When ScMn$_2$Ga$_4$ (I4/mmm) is calculated with r2SCAN, the elastic constant C$_{11}$ is 183 GPa, the elastic constant C$_{12}$ is 64.5 GPa, the elastic constant C$_{13}$ is 35.0 GPa, the elastic constant C$_{33}$ is 198 GPa, the elastic constant C$_{44}$ is 39.4 GPa and the elastic constant C$_{66}$ is 83.7 GPa.
We ran r2SCAN on Ni$_2$RhZn$_3$ (Cmmm) and found that its elastic constant C$_{11}$ is 310 GPa, its elastic constant C$_{12}$ is 73.2 GPa, its elastic constant C$_{13}$ is 151 GPa, its elastic constant C$_{22}$ is 309 GPa, its elastic constant C$_{23}$ is 150 GPa and its elastic constant C$_{33}$ is 238 GPa.
We ran r2SCAN on IrSi$_3$P$_2$ (P1) and found that its elastic constant C$_{45}$ is -12.7 GPa, its elastic constant C$_{46}$ is -20.6 GPa and its elastic constant C$_{56}$ is 1.2 GPa.
When Rb$_3$K$_2$InBr$_6$ (C2/m) is calculated with r2SCAN+rVV10, the elastic constant C$_{46}$ is -3.5 GPa.
When beta-NiUO$_4$ is calculated with r2SCAN+U, the elastic constant C$_{11}$ is 315 GPa, the elastic constant C$_{12}$ is 48.3 GPa, the elastic constant C$_{13}$ is 15.6 GPa, the elastic constant C$_{22}$ is 283 GPa, the elastic constant C$_{23}$ is 66.5 GPa and the elastic constant C$_{33}$ is 236 GPa.
When YScPd$_2$ (P4/mmm) is calculated with r2SCAN, the elastic constant C$_{11}$ is 159 GPa, the elastic constant C$_{12}$ is 76.9 GPa, the elastic constant C$_{13}$ is 82.2 GPa, the elastic constant C$_{33}$ is 165 GPa, the elastic constant C$_{44}$ is 33.8 GPa and the elastic constant C$_{66}$ is 36.8 GPa.
When CuPSe (Pnma) is calculated with r2SCAN, the elastic constant C$_{11}$ is 159 GPa, the elastic constant C$_{12}$ is 48.1 GPa, the elastic constant C$_{13}$ is 53.7 GPa, the elastic constant C$_{22}$ is 90.0 GPa, the elastic constant C$_{23}$ is 74.4 GPa and the elastic constant C$_{33}$ is 106 GPa.
When CaSb2O4 (C2/m) is calculated with r2SCAN+rVV10, the elastic constant C$_{46}$ is -2.4 GPa.
When La$_6$Sb$_2$As$_3$Te (C2/m) is calculated with r2SCAN+rVV10, the elastic constant C$_{44}$ is 65.9 GPa, the elastic constant C$_{55}$ is 32.3 GPa, the elastic constant C$_{66}$ is 28.2 GPa, the elastic constant C$_{15}$ is 17.3 GPa, the elastic constant C$_{25}$ is -9.7 GPa and the elastic constant C$_{35}$ is -8.2 GPa.
We ran r2SCAN on La$_5$Mg$_3$ (P4/mmm) and found that its elastic constant C$_{11}$ is 45.9 GPa, its elastic constant C$_{12}$ is 19.8 GPa, its elastic constant C$_{13}$ is 25.2 GPa, its elastic constant C$_{33}$ is 38.1 GPa, its elastic constant C$_{44}$ is 33.7 GPa and its elastic constant C$_{66}$ is 28.6 GPa.
When Ni$_2$VS$_4$ (Imma) is calculated with r2SCAN, the elastic constant C$_{11}$ is 154 GPa, the elastic constant C$_{12}$ is 45.5 GPa, the elastic constant C$_{13}$ is 43.8 GPa, the elastic constant C$_{22}$ is 162 GPa, the elastic constant C$_{23}$ is 70.8 GPa and the elastic constant C$_{33}$ is 145 GPa.
When TeS$_2$ (Pbcn) is calculated with r2SCAN+rVV10 (remark: elastically unstable), the elastic constant C$_{11}$ is 21.5 GPa, the elastic constant C$_{12}$ is 11.2 GPa, the elastic constant C$_{13}$ is 12.2 GPa, the elastic constant C$_{22}$ is 24.5 GPa, the elastic constant C$_{23}$ is 8.8 GPa and the elastic constant C$_{33}$ is 87.8 GPa.